Calculations on CaLaGa$_{3}$S$_{7}$ (P2$_{1}$, monoclinic) with r²SCAN shifted to the HSE06 gap yield a long-wavelength refractive index of 2.27, an ion-clamped dielectric constant of 5.16, an index of refraction n for 589 nm light of 2.37, a long-wavelength Δn of 0.071, an optical anisotropy Δn (589 nm) of 0.082 and an Abbe number of 18.

Calculations on RbCdInF$_{6}$ (Imma, orthorhombic) with r²SCAN shifted to the HSE06 gap yield a long-wavelength refractive index of 1.42, an ion-clamped dielectric constant of 2.01, an index of refraction n for 589 nm light of 1.43, a long-wavelength Δn of 0.006, an optical anisotropy Δn (589 nm) of 0.007 and an Abbe number of 71.

Calculations on SnCl$_{4}$·3H$_{2}$O (P2$_{1}$/c, monoclinic) with r²SCAN+rVV10 shifted to the HSE06 gap yield a long-wavelength refractive index of 1.69, an ion-clamped dielectric constant of 2.86, an index of refraction n for 589 nm light of 1.72, a long-wavelength Δn of 0.043, an optical anisotropy Δn (589 nm) of 0.044 and an Abbe number of 39.

Calculations on K$_{2}$YbMgP$_{2}$ (P$\bar{4}$m2, tetragonal) with r²SCAN shifted to the HSE06 gap + spin-orbit coupling yield a long-wavelength refractive index of 2.67, an ion-clamped dielectric constant of 7.13, an index of refraction n for 589 nm light of 2.34, a long-wavelength Δn of 0.205, an optical anisotropy Δn (589 nm) of 0.041 and a direct absorption edge (α = 1 μm⁻¹) of 1.28 eV.